Simulation summary

Calculations on Zn2NBr [Pna21] with r2SCAN+rVV10 yield a volume of 17.6 Å³/atom.